DFT results

When TaGe (F-43m, cubic) is calculated with r2SCAN (remark: without LO-TO splitting), the top zone-centre optical mode is 243 cm⁻¹. We ran PBE on palladium monosilicide (PdSi) (Pm-3m, cubic) (at p = 1.5 GPa) (remark: without LO-TO splitting) and found that its top zone-centre optical mode is 149 cm⁻¹. We ran revPBE on YAlN2 (P3m1, trigonal) (remark: without LO-TO splitting) and found that its top zone-centre optical mode is 689 cm⁻¹. When a freestanding sheet of WMoTe4 (-0.8% in-plane biaxial strain) is calculated with PBE (remark: without LO-TO splitting), the top zone-centre optical mode is 279 cm⁻¹. When SrCuGaP2 (I-4m2, tetragonal) is calculated with WC (remark: without LO-TO splitting), the top zone-centre optical mode is 305 cm⁻¹. When K2NiO2 (I4/mmm, tetragonal) (-3% biaxial strain parallel to (001), zero out-of-plane strain) is calculated with PBEsol (remark: without LO-TO splitting), the top zone-centre optical mode is 836 cm⁻¹. When InAlSb2 (P3m1, trigonal) is calculated with PBE (remark: without LO-TO splitting), the top zone-centre optical mode is 296 cm⁻¹. We ran LDA on HgZnSTe (P3m1, trigonal) (remark: without LO-TO splitting) and found that its top zone-centre optical mode is 302 cm⁻¹. When Ba2ZrSnO6 (P4/mmm, tetragonal) (uniaxial strain ε = -1.5% along [001]) is calculated with PBEsol (remark: without LO-TO splitting), the top zone-centre optical mode is 763 cm⁻¹. When SrAu5 (P6/mmm, hexagonal) is calculated with LDA (remark: without LO-TO splitting), the top zone-centre optical mode is 192 cm⁻¹. When MgZnAsF (P3m1, trigonal) (at p = 2 GPa) is calculated with PBEsol (remark: without LO-TO splitting), the top zone-centre optical mode is 410 cm⁻¹. When LaBe (Pm-3m, cubic) is calculated with LDA (remark: without LO-TO splitting), the top zone-centre optical mode is 313 cm⁻¹.